{"formula": "amorphous InGaZnO4 quenched at 3 K/ps", "case": "O atom (bonded to 2 In, 1 Ga and 1 Zn; 2.93 Å from the defect) at an O vacancy holding one H (charge -1; as H on metal; the missing O was bonded to 2 In and 1 Ga; nearest metals Ga at 1.7 Å, In at 1.8 Å, In at 2.2 Å, Ga at 3.3 Å and Zn at 3.5 Å)", "xc": "r2SCAN", "remark": "such values missed their lab check; a learned potential made the glass; it may ionize in a larger cell; metals trap two of the electrons, and in HSE06 such forms are almost never as stable as charge +1", "¹⁷O C_Q [MHz]": -2.43, "EFG asymmetry parameter η": 0.55}